Calculated properties

BeO (beryllium oxide) (#176), (0001) face, d_slab = 6.9 Å
functional: DFT-HSE06
electron affinity (EA): 1.1 eV
observed: BeO (P63mc): electron affinity = 1.5 eV

AcGaF6 (actinium gallium fluoride) (#166), (11-20) face, d_slab = 10.7 Å
functional: HISS
electron affinity (EA): 2.0 eV

HgZn2S3 (mercury zinc sulfide) (#156), (11-20) face, d_slab = 9.7 Å
functional: DFT-r2SCAN
electron affinity (EA): 4.2 eV

Rh2O3 (rhodium oxide) (#60), (100) face, d_slab = 3.6 Å
functional: r²SCAN+SOC
electron affinity (EA): 4.1 eV

Cs2KI3 (cesium potassium iodide) (#164), (10-10) face, d_slab = 13.6 Å
functional: DFT (LDA)
electron affinity (EA): 2.1 eV

Zn2PAt (110) surface (#122), d_slab = 8.5 Å
functional: DFT-r2SCAN
electron affinity (EA): 3.4 eV

O′3-type Na3SbCo2O6 (010) surface, d_slab = 4.5 Å
functional: DFT-r2SCAN
remark: doubtful: the run may have ended in a false, metastable or unconverged electronic or spin state
electron affinity (EA): 3.1 eV

AlInPSb (010) surface (#9), d_slab = 4.2 Å
functional: TASK
electron affinity (EA): 3.1 eV

InZnNO (100) surface (#29), d_slab = 14.7 Å
functional: SOGGA
electron affinity (EA): 4.9 eV

Hg2SeTe (100) surface (#115), d_slab = 6.7 Å
functional: DFT-PBEsol
electron affinity (EA): 4.4 eV

MgZn2Te3 (I-4m2), (100) surface, 4.4 Å film
functional: DFT-r2SCAN
electron affinity (EA): 3.0 eV

NaIn2I3 (Immm), (001) surface, 14.3 Å film
functional: TM
electron affinity (EA): 3.1 eV

Cu2HgSiS2Se2 (Fmm2), (110) surface, 8.3 Å film
functional: DFT-PBEsol
electron affinity (EA): 5.4 eV

ScIrO4 (scandium iridium oxide) (#14), (001) face, d_slab = 3.5 Å
functional: HISS
electron affinity (EA): 5.2 eV

Pb6S5Te (110) surface (#10), d_slab = 11.0 Å
functional: r²SCAN+rVV10
electron affinity (EA): 4.0 eV

ZnCaAsCl (#166), two-dimensional (2D) nanosheet, layer number N = 1
functional: HSE06+D3
electron affinity (EA): 3.4 eV

Ba2NH (11-20) surface (#164), d_slab = 7.7 Å
functional: DFT-HSE06
electron affinity (EA): 0.9 eV

ScSbSeTe2 (#12), two-dimensional (2D) nanosheet, 2 layers thick
functional: rVV10
electron affinity (EA): 4.4 eV

CoGeTe (001) surface (#61), d_slab = 11.0 Å
functional: DFT-r2SCAN
electron affinity (EA): 4.8 eV

CdGa2GeO6 (C2/c), (001) surface, 10.5 Å film
functional: r²SCAN+D3(BJ)
electron affinity (EA): 5.1 eV

ZnGeN2 (11-20) surface (#160), d_slab = 9.6 Å
functional: DFT-HSE06
electron affinity (EA): 4.6 eV

SbP5 (001) surface (#11), d_slab = 5.4 Å
functional: r²SCAN+SOC
electron affinity (EA): 4.4 eV

CsAlCl4 (cesium aluminum chloride) (#62), (100) face, d_slab = 11.6 Å
functional: DFT-r2SCAN
electron affinity (EA): 1.2 eV

Sb2STe2 (#166), two-dimensional (2D) nanosheet, layer number N = 1
functional: DFT (LDA)
electron affinity (EA): 4.4 eV

Al5PSb4 (11-20) surface (#160), d_slab = 4.3 Å
functional: DFT (LDA)
electron affinity (EA): 3.7 eV

Pb2KC2O6F (#194), two-dimensional (2D) nanosheet, 2 layers thick
functional: rVV10
electron affinity (EA): 2.4 eV

SiTe (#36), two-dimensional (2D) nanosheet, 2 layers thick
functional: r²SCAN+D3(BJ)
electron affinity (EA): 3.9 eV

Sr2CdAs2 (strontium cadmium arsenide) (#36), (100) face, d_slab = 4.4 Å
functional: DFT-HSE06
electron affinity (EA): 2.6 eV

MgVO3 (magnesium vanadium oxide) (#63), (110) face, d_slab = 9.3 Å
functional: PBEsol+SOC
electron affinity (EA): 3.5 eV

Pb4SnTe5 (lead tin telluride) (#71), (100) face, d_slab = 6.8 Å
functional: DFT-HSE06
electron affinity (EA): 4.3 eV

Mg2ZnO3 (magnesium zinc oxide) (#129), (100) face, d_slab = 9.0 Å
functional: DFT-r2SCAN
electron affinity (EA): 3.2 eV

AgCuF3 (silver copper fluoride) (#62), (100) face, d_slab = 5.5 Å
functional: DFT-r2SCAN
remark: doubtful
electron affinity (EA): 5.9 eV